According to RPBE//rev-vdW-DF2, the reaction ZrF4* → ZrF3* + F* on Al-terminated D023-ZrAl3(110) has an activation barrier relative to the adsorbed reactant of 0.83 eV and an apparent activation energy relative to the gas-phase reactant of -0.23 eV.
According to r²SCAN, an O atom (bonded to 2 Ga and 1 Zn; 3.11 Å from the defect) at an O vacancy holding one H (charge -1; as H on metal; the missing O was bonded to 2 Ga and 1 Zn; nearest metals Zn at 1.8 Å, Ga at 1.8 Å, Ga at 2.4 Å, Ga at 3.0 Å and Ga at 3.2 Å) in amorphous Ga-Zn oxide (Ga:Zn = 2:1) (remark: not checked against measurements; a learned potential made the glass; it may ionize in a larger cell; metals trap two of the electrons; without the cell's charged background, about 0.2 eV higher per unit of positive charge; with the core hole its sign may differ) has an O 1s binding energy shift in the initial-state approximation, relative to the O mean in the pristine film of -0.12 eV and a ΔE_B(O 1s, initial state) with respect to the same site in the defect-free cell of -0.16 eV.
According to r²SCAN, W on Al's site in RhAl in Pm-3m (rich limits set by the pure elements or spontaneous vacancies, ignoring other compounds) (remark: not checked against measurements) has a heat of solution of bulk tungsten at the Rh-rich limit of 1.85 eV and a heat of solution of bulk tungsten at the Al-rich limit of 3.63 eV.
At the r2SCAN+rVV10 level, an O dangling bond (backed by one Si) with added H near the interface of amorphous SiO2 on monolayer MoS2 (0.8 Å into the amorphous SiO2 from interface 2) (remark: one site in one model; includes a wider rearrangement of the stack; a lower structure may be missing; the same calculation in HSE06 missed its lab check) shows an E_b(H) at constant q = 0 (vs. free H atom, E_b > 0 means bound) of 5.08 eV and a binding energy (positive if bound) relative to a free H atom, Fermi level at the VBM of monolayer MoS2 of 4.52 eV.
According to r²SCAN, the Mn-C pair (Mn on Al's site and C off-centre on a vacant Ni site) in NiAl in Pm-3m (CsCl type structure, 108-site supercell) (remark: not checked against measurements; the lone C has another site of nearly the same energy; may include binding to the vacancy beside C) has a maximum binding energy among the configurations examined (attraction positive) of 0.610 eV.
According to optB86b-vdW, a bilayer of GaSe-type Ga2SeTe (Se-Ga-Ga-Te from the bottom) on SnSe2 in AbC AbbA stacking (sites lettered from the bottom, anions in capitals, strained to a common lattice) (remark: not checked against measurements; rough, as the gap is nearly or fully closed) has an electrostatic potential jump from the vacuum below to the vacuum above of 480.4 mV, an interlayer shear mode (SM) frequency for rigid layers of 16.3 cm-1 and a rigid-layer breathing mode frequency of 24.5 cm-1.
According to LAK on r2SCAN geometries, a Ga atom (with a share of the trapped electrons; neighbours O at 1.87, 1.89 and 1.95 Å; nearest metal Ga at 2.43 Å; 1.6 Å from the defect) at an O vacancy holding one H (charge -1; as H on metal; the missing O was bonded to 3 Ga and 1 Zn; nearest metals Ga at 1.6 Å, Ga at 1.7 Å, Ga at 2.3 Å, Zn at 2.6 Å and Ga at 3.4 Å) in amorphous Ga-Zn mixed oxide with a molar Ga-to-Zn ratio of 5:1 (remark: such values missed their lab check; a learned potential made the glass; metals trap two of the electrons) has a ⁷¹Ga quadrupole coupling constant (C_Q) of 28.0 MHz and an EFG asymmetry parameter η of 0.51.
At the rev-vdW-DF2 level, MoBr4 on Si-terminated Mo3Si(110) with 8.9 preadsorbed Si atoms per nm² (surface cell area 1.35 nm²) (remark: an adsorbed state may be short-lived) shows a net Bader charge of the adsorbate of -1.24 e, a ΔWF on adsorption of 0.08 eV and a harmonic ν_max of the adsorbate of 188 cm-1.
According to r²SCAN, the 12 O atoms (those within 4 Å of the defect) at interstitial H (charge -1; as H on metal; nearest metals In at 1.8 Å, In at 1.9 Å, In at 2.1 Å, Zn at 3.1 Å and In at 3.4 Å) in amorphous In-Zn mixed oxide with a molar In-to-Zn ratio of 5:1 (remark: not checked against measurements; a learned potential made the glass; the structure isn't a minimum in HSE06; usually not the lowest form at this charge; without the cell's charged background, about 0.2 eV higher per unit of positive charge) has an average initial-state O 1s core-level binding energy shift relative to the same atoms in the defect-free structure of -0.14 eV.
At the rev-vdW-DF2 level, the band of the bend of OH bonded to two Hf (the 2nd highest in wavenumber of 5 such; one mode per cell) at the reacting site after the step O-H* + (O)2HfCl2* → (O)3HfCl* + HCl (earlier: HfCl4 binds at O-H and loses Cl as HCl, then the grafted group loses Cl as HCl to another O-H; one surface proton had also moved) on hydroxylated monoclinic HfO2(001) slab carrying 7.6 bridging OH groups per square nanometer (cell area 1.1 nm²) (remark: not checked against measurements; the product may have lower forms) shows an IR intensity per cell with the field normal to the surface of 0.3 km/mol.
At the harmonic transition-state theory on RPBE//rev-vdW-DF2 level, the reaction Pt(Cp)* + O* → Pt(cyclo[CCHCHCHCH])* + OH* on Pt(111) shows a common logarithm of the rate constant of the forward reaction in s⁻¹ per site, at 200 °C and unit coverages of -4.9, a common logarithm of the rate constant of the forward reaction in s⁻¹ per site, at 300 °C and unit coverages of -2.0 and a common logarithm of the rate constant of the forward reaction in s⁻¹ per site, at 400 °C and unit coverages of 0.0.
At the r2SCAN+rVV10 level, Ga/V co-substituted anatase TiO2 with 1 Ga and 1 V on the Ti sublattice per 16 f.u. (minimum-energy configuration among those examined, symmetry P1, at zero applied stress) (remark: not checked against measurements) shows an avg. bond distance for Ti of 1.943 Å, a min. Ti bond length of 1.821 Å, an effective CN of Ti atoms of 5.9, a maximum deviation of titanium from its ideal crystallographic position of 0.17 Å, an avg. bond distance for V of 1.832 Å and a min. V bond length of 1.694 Å.
According to r²SCAN, Cd migration by the vacancy mechanism in MoN in Pnma (on Mo's site, paired with a vacancy of Mo, axes b < c < a) (remark: not checked against measurements; the perfect host can distort, which makes this less sure; a structure wasn't relaxed in its final electronic state) has a solute–vacancy binding energy (positive = attractive) of 0.83 eV.
According to r2SCAN+rVV10, one S atom on free-standing monolayer 1H-MoS2 with O in place of one S of the upper face (remark: not checked against measurements) has a further energy gain over its best ordinary site (at a site where it displaces an atom of the sheet, at coarser settings) of 0.34 eV.
At the r²SCAN level, carbon trapped by the vanadium vacancy in vanadium disilicide in P6_222 (C neighbors: 4 Si + 1 V, incl. vacancy formation energy, μ(C) = μ(diamond), μ(V) = μ(elemental V)) (remark: not checked against measurements) shows a solution energy E_sol excluding zero-point energy of 5.12 eV.
According to HSE06 on r2SCAN geometries, an In atom (with a share of the trapped electrons; neighbours O at 2.16, 2.17 and 2.22 Å; nearest metal In at 3.04 Å; 2.89 Å from the defect) at interstitial H (charge -1; as a hydroxyl; nearest metals Ga at 2.4 Å, Zn at 2.5 Å, In at 2.6 Å, In at 2.8 Å and In at 2.9 Å) in amorphous InGaZnO_x (In/Ga/Zn molar ratio 3/1/1) (remark: such values missed their lab check, which had only other elements; a learned potential made the glass; it may ionize in a larger cell; metals trap two of the electrons, and in HSE06 such forms are almost never as stable as charge +1; includes a lasting rearrangement of the glass) has a quadrupole coupling constant C_Q of ¹¹⁵In of -166 MHz and an EFG asymmetry parameter η of 0.84.
According to RPBE on r2SCAN geometries, Bi_Ta in tantalum disilicide in P6_222 (element-rich limits at μ_i = μ_i(pure element) or where a vacancy formation energy reaches zero, other compounds neglected) (remark: not checked against measurements) has a heat of solution of bulk bismuth at the Ta-rich limit of 6.41 eV and a heat of solution of bulk bismuth at the Si-rich limit of 5.08 eV.
According to ωB97M-V//ωB97X-D3(BJ), the reactant complex of the gas-phase ligand exchange YCl3 + AlH(CH3)2 → YHCl2 + Al(CH3)2Cl (singlet) (remark: not checked against measurements) has a H_rel (298 K, separated reactants as zero) of -134.8 kJ mol⁻¹.
At the HISS level, N_O in rutile tin dioxide (μ_tot(q = +4) = 1 μB, μ_tot(q = +3) = 2 μB, q = +4 in a metastable atomic configuration) (remark: it has rearranged away from the named sites; the same atoms are lower as another defect; one charge is never the lowest (negative U); an unsure charge correction; one vibration describes it poorly; such values missed their lab check) shows an effective vibrational energy ħΩ of the charge +4 state along the +4/+3 configuration coordinate of 73 meV and an effective vibrational energy ħΩ of the charge +3 state along the +4/+3 configuration coordinate of 33 meV.
According to PW6B95-D3(BJ)//ωB97X-D3(BJ), the homogeneous gas reaction in which B(CH3)3 and GeH4 swap ligands to yield BH(CH3)2 and GeH3CH3 (remark: not checked against measurements) has an enthalpic barrier at 298 K from infinitely separated reactants along the singlet reaction path of 132.3 kJ mol⁻¹.
At the rev-vdW-DF2 level, the reaction Ir(MeCp)(chd)* → Ir(cyclo[CH2CHCHCHCHCH])(MeCp)* + H* on Ir(211) precovered with 5.5 H per nm² (1.82 nm² cell, chd: 1,3-cyclohexadiene) (remark: this method missed its lab check on clean surfaces' barriers) shows an apparent activation energy relative to the gas-phase reactant of -3.07 eV.
According to HSE06-D3(BJ)//r2SCAN+rVV10, the reaction Zr* + 4 F* + 3 CH3OH(g) → Zr vacancy + ZrF(OCH3)3(g) + 3 HF(g) at a top Zr atom (originally bonded to 6 F; already out on the surface, 6.4 Å from its lattice site) on fluorinated m-ZrO2(-111) with 18.0 F/nm² (reconstructed surface, 1.33 nm² cell) (remark: r2SCAN+rVV10 missed its lab check on which materials etch; the surface has many rebuilt forms, and lower ones may exist; the surface is metastable, as it has a lower form) has an overall reaction energy per atom removed of 3.66 eV.
According to r2SCAN+rVV10, a Cl atom (in ClH2OSi; bonded to Si; accepting an H bond from O) of the adsorbed product of the step O-SiHCl2* + H2O → O-SiHCl(OH)* + HCl (earlier: SiHCl3 binds at O-H and loses Cl as HCl) on non-crystalline InGaZnO4 carrying 6.9 OH per nm² of surface (coverage 0.86 × 10¹⁴ cm⁻²) (remark: one small patch, and a learned potential made the glass; the surface is metastable, as it has a lower form; the product may have lower forms) has an interatomic distance between bonded Cl and Si atoms of 2.12 Å, a H···A distance as acceptor A in O–H···A of 2.44 Å and a height relative to the topmost heavy atom of the surface before adsorption of -1.0 Å.
At the HSE06 level, a Si vacancy near the interface of Si2N2O on Si(001) (5.0 Å into the Si from interface 2, at a site bonded to 4 Si) (remark: one site in one model; one charge is only metastable; a nearby site is lower; a lower state of another sort isn't counted; its rebonding leaves an atom further out short of a bond; not converged with the cell's size; this method missed its lab check) shows an E − E_v of Si for the vertical +2 → +1 transition of 0.17 eV, a Franck-Condon shift in the final state of the +2 → +1 charge transition of 0.24 eV, an E − E_v of Si for the vertical +1 → +2 transition of -0.24 eV, a Franck-Condon shift in the final state of the +1 → +2 charge transition of 0.17 eV and a mass-weighted displacement ΔQ between charge states +2 and +1 of 2.4 amu^½ Å.
At the PBEsol ΔSCF on r2SCAN+rVV10 geometries level, an N atom (in H3N2; bonded to 2 H and N, and to Ni of the surface) of the adsorbed product of the step N2H4 → NHNH2* + H* (N2H4 dissociates at a bond to H) on bare Ni(111) slab (coverage 1.20 × 10¹⁴ cm⁻²) (remark: the product may have lower forms) shows an E_B(N 1s) (E_F = 0, calibrated to one experimental line) of 400.35 eV.
At the r²SCAN level, the V_Co–B complex in cobalt disilicide in Fm-3m (B coordinated by 8 Si) (remark: not checked against measurements; the lowest interstitial has a host atom off its site, which may take a high barrier to reach; in the undisturbed crystal it would dissolve less, bind to vacancies much more strongly and perhaps move faster) shows a ZPE-uncorrected E_bind(B_i–vacancy) with attraction taken as positive of 1.48 eV and an interstitial B–vacancy binding energy including zero-point energy (positive = attractive) of 1.49 eV.
At the r2SCAN+rVV10 level, a free-standing (210) film of 8 cation layers cut from antipolar orthorhombic (Pbca) ZrO2 (indexed on a 10.1 × 5.3 × 5.1 Å cell, with 3 H2O taken up on each face per 74 Å² cell) (remark: not checked against measurements; sensitive to the arrangement of H; the k-mesh can miss a band edge) shows an average ionization potential of the two surfaces of 6.30 eV, an E_vac − E_CBM averaged over both faces of 2.20 eV and a calculated bandgap energy (counting any surface states) of 4.10 eV.
According to ωB97M-V/C-PCM//B3LYP-D4, the aqueous cleavage of the Si-N bond of Si(OH)3-NHSiH3 (a cluster model of silicon nitride) by OH⁻ (1 further explicit water, etchant at 1 mol/L, associative path) (remark: this method missed its lab check; with so few waters the barrier may be far off; ωB97M-V's Si-N barriers are far below those from measured etch rates) has a Gibbs free energy barrier at 25 °C (largest rise from the reactants or any preceding minimum) of 53.1 kJ mol⁻¹ and a decadic logarithm of the Eyring–Polanyi rate per bond in s⁻¹ at 25 °C with etchant at 1 mol dm⁻³ of 3.5.
According to ωB97X-D3(BJ), the transition state of the gas-phase oxidative addition Mo(CH2CHCHCH2)2 + HI → MoH(CH2CHCHCH2)2I (triplet path) has an interatomic distance R(I-H) of the cleaving bond of 1.62 Å, a Mayer bond index of the breaking I···H bond of 0.90, a Mo-I distance (forming bond) of 2.93 Å, a forming-bond Mo-I Mayer BO of 0.45, a Mo-H distance (forming bond) of 2.74 Å and a forming-bond Mo-H Mayer BO of 0.05.
According to rev-vdW-DF2, the MoSi2(110) surface step MoOCl4(a) → MoCl4(a) + O(a) (tetragonal phase, Mo/Si-terminated) (remark: it probably has a faster way to split) has a Mo-O bond length in the transition state (breaking bond) of 3.10 Å, a ν‡ (magnitude of the imaginary frequency, fixed slab) of 102 cm-1, a transition-state net Bader charge of the adsorbate of -2.43 e and a change in forward activation energy on including zero-point energy of -0.02 eV.
At the rev-vdW-DF2 level, an ordered monolayer of the phosphonic acid C11H26NO3P (R-PO(OH)2 → RPO3H* + ½ H2, R = 11-aminoundecyl) on adsorbate-free Rh(111) surface (surface density 4.6 molecules per nm², 2 in each cell) shows a n(gauche) for the tail bonds of 0 per cell, a mean number of adsorbate–substrate bonds of 2 per molecule and a mean bond length between adsorbate O and surface Rh of 2.12 Å.
According to ωB97M-V/C-PCM//B3LYP-D4, the aqueous Si(OH)3-OSiH3 + H3PO4 reaction (Si–O cleavage, SiO2 cluster model) (1 M etchant, no further explicit water, associative path) (remark: this method missed its lab check; in ωB97M-V/SMD it lies below a neighboring minimum, so is no barrier from that side) has a ΔG‡(TS2) with respect to the separated reactants for Si–O bond scission at 25 °C of 54.3 kJ mol⁻¹.